First-principles data

Crystal  Symmetry  Case  lab value  Method  Remark  Surface energy [J m-2]
HfSnO4  P21/c, no. 14  (001) surface plane, 10.8 Å thick layer  -  DFT-PBEsol  doubtful: it includes the strain energy of another functional's geometry  1.50
copper monoxide  P42/mmc, no. 131  (101) surface plane, 10.2 Å thick layer  -  PBE+D3  doubtful: it includes the strain energy of another functional's geometry  0.95
BaZrFe4P4  C2/m, no. 12  (010) surface plane, 3.8 Å thick layer  -  DFT-PBE  doubtful  1.39
CoPd  P-6m2, no. 187  (11-20) surface plane, 7.9 Å thick layer  -  MACE-MPA-0 (machine-learned potential)  -  1.59
HfWO4  Pmn21, no. 31  (100) surface plane, 4.5 Å thick layer  -  DFT (LDA)  doubtful: it includes the strain energy of another functional's geometry  2.13
AlCu  P-6m2, no. 187  (11-20) surface plane, 11.0 Å thick layer  -  EAM (force field)  -  1.42
AgSn2  Fm-3m, no. 225  (111) surface plane, 11.8 Å thick layer  -  PET-OMat-S (machine-learned potential)  -  0.34
ottemannite ditin trisulfide  -  (010) surface plane, 3.8 Å thick layer  -  DFT-PBEsol  -  0.23
Mn2GaSi  Pmn21, no. 31  (100) surface plane, 3.8 Å thick layer  -  DFT (LDA)  doubtful: it includes the strain energy of another functional's geometry  1.89
CsSbO2  C2/c, no. 15  (001) surface plane, 7.1 Å thick layer  -  MACE-MPA-0 (machine-learned potential)  -  0.26
Li2AuAlAs2  R3m, no. 160  (11-20) surface plane, 8.5 Å thick layer  -  DFT-PBEsol  -  0.39
dicalcium lead tetraoxide  Pbam, no. 55  (010) surface plane, 4.9 Å thick layer  -  SevenNet-0 (machine-learned potential)  -  1.00
CuZn  R-3m  (10-10) surface, 5.3 Å film  -  DFT-PBEsol  -  1.39
magnesium monosulfide  P63mc, no. 186  (10-10) surface plane, 10.5 Å thick layer  -  DFT-PBEsol  doubtful: it includes the strain energy of another functional's geometry  0.90
aluminium monoxycarbide  P-6m2, no. 187  (11-20) surface plane, 8.6 Å thick layer  -  optB88-vdW  doubtful: it includes the strain energy of another functional's geometry  1.43
elemental gallium-I  -  (010) surface plane, 11.5 Å thick layer  Ga (Cmce): mean surface energy 0.767 J/m² (283 to 293 K)  DFT (LDA)  doubtful: it includes the strain energy of another functional's geometry  1.15
tetragonal AISe  -  (110) surface plane, 4.4 Å thick layer  -  LAK  doubtful: it includes the strain energy of another functional's geometry  0.33
sodium bismuth disulfide  R-3m, no. 166  (11-20) surface plane, 6.0 Å thick layer  -  PBE+D3  -  0.88
Ag2PdO2  Immm, no. 71  (100) surface plane, 9.2 Å thick layer  -  DFT-PBE  -  1.09
MgZnSSe  R3m, no. 160  (11-20) surface plane, 6.0 Å thick layer  -  DFT-PBE  -  0.39
NiCu4  C2/m  (001) surface, 10.9 Å film  -  DFT-PBE  -  1.52
ordered NiGe0.5Si0.5  P21, no. 4  (001) surface plane, 9.2 Å thick layer  -  PET-OMat-S (machine-learned potential)  -  0.74
CaGa3Si  I4mm, no. 107  (100) surface plane, 9.0 Å thick layer  -  PET-OMat-S (machine-learned potential)  -  0.46
HfRh3  Pm-3m  (111) surface, 9.0 Å film  -  DFT-PBEsol  -  2.43
w-aluminium nitride  -  (10-10) surface plane, 10.8 Å thick layer  -  DFT-PBEsol  doubtful: it includes the strain energy of another functional's geometry  2.30
LaNiBN  P4/nmm, no. 129  (001) surface plane, 22.1 Å thick layer  -  DFT-r2SCAN  -  0.95
L12 Pd3Fe  Pm-3m  (111) surface, 6.6 Å film  -  DFT-PBEsol  -  1.78
ordered InAs0.75Sb0.25  P3m1, no. 156  (11-20) surface plane, 4.4 Å thick layer  -  DFT-PBE  -  0.30
hexagonal gadolinium trichloride  -  (0001) surface plane, 4.0 Å thick layer  -  revPBE  doubtful: it includes the strain energy of another functional's geometry  -0.15
NiAg  P-6m2, no. 187  (11-20) surface plane, 9.6 Å thick layer  -  revPBE  doubtful: it includes the strain energy of another functional's geometry  0.79
α-germanium(II) telluride  R3m, no. 160  (11-20) surface plane, 12.7 Å thick layer  -  DFT-PBE  -  0.23
Ba2TiO4  I4/mmm  (001) surface, 6.7 Å film  -  PET-OMat-S (machine-learned potential)  -  0.32